Formula & Symmetry & Theory & E$_{f}$ [eV/atom] \\
\hline
CrTcO4Cl & P-1 & r2SCAN+U & -1.68 \\